DFT results

| crystal | case | method | remark | mean C-Cu bond length to the surface [angstrom] | mean N-Cu bond length to the surface [angstrom] | mean Bader charge of the largest adsorbed fragment of a molecule [e] | μ_cell(inhibited) − μ_cell(uninhibited), positive for the positive end outward [e Å] |
|---|---|---|---|---|---|---|---|
| bare Cu(111) | full inhibitor layer of pyridine (bound by pyridine → C5H4N* + ½ H2), 1.48 nm² cell, 4.7 molecules per nm² | r2SCAN+rVV10 | the full layer is unfavourable at 200 °C and 100 Pa | 2.06 | 2.00 | -0.48 | 2.17 |